First-principles data

rhombohedral ordered AlTe₀.₅Se₀.₅ (space group R3m, #160) was studied in rev-vdW-DF2, where its bulk modulus B equals 26 GPa. Within HSE, Sr2PtAu (space group P4/mmm) is found to have a theoretical electronic band gap of 0.00 eV.